O₈P₂PbTh (P1̄) by r²SCAN → conduction-band effective mass 43.00 m0
C₁₂H₈CoN₁₀ (C2/m) by r2SCAN+rVV10 → conduction-band effective mass 8.80 m0
Ag₂PbPuCl₈ (silver lead plutonium chloride) (P1̄) by r2SCAN+rVV10 → conduction-band effective mass 33.00 m0
TiPN3 (Amm2) by r²SCAN → conduction-band effective mass 0.92 m0
BiScV2O8 (P-3m1) by r²SCAN → conduction-band effective mass 1.80 m0
BaMo₂O₁₆P₄ (P2₁/c) by r2SCAN+U → conduction-band effective mass 6.90 m0
KAuNpTe₃ (potassium gold neptunium telluride) (Cmcm) by r2SCAN+rVV10 → conduction-band effective mass 3.70 m0
K₃O₈P₂Pu (P2₁/m) by r²SCAN → conduction-band effective mass 23.00 m0
KNa2In3Cl6 (C2/m) by r2SCAN+rVV10 → conduction-band effective mass 1.10 m0
Bi₂MnTe₄ (bismuth manganese telluride) (C2/m) by r2SCAN+rVV10 → conduction-band effective mass 0.62 m0
CsNa(NH2)2 (P3221) by r²SCAN → conduction-band effective mass 0.44 m0
B₇CsH₂O₁₂ (C2/c) by r²SCAN → conduction-band effective mass 0.57 m0
LiHgAs (lithium mercury arsenide) (Fddd) by r²SCAN → conduction-band effective mass 0.31 m0
TlTeF5 (Pnma) by r2SCAN+rVV10 → conduction-band effective mass 1.30 m0
YBi₇Ti₆O₂₄ (yttrium bismuth titanium oxide) (P1) by r²SCAN → conduction-band effective mass 1.30 m0
AgCuGeHgSe₄ (I4̄) by HSE06 + SOC → conduction-band effective mass 0.07 m0